DFT results

| formula | space group | theory | result | experiment |
|---|---|---|---|---|
| tetragonal TlF | P4/nmm | rev-vdW-DF2 | enthalpy of formation -1.77 eV per atom | TlF (Pbcm): formation enthalpy -325 kJ/mol (298 K) |
| ICl₃ | P1̄ | DD-RSH-CAM with spin-orbit coupling | computed DD-RSH-CAM minimum direct gap minus fundamental gap 0.11 eV | - |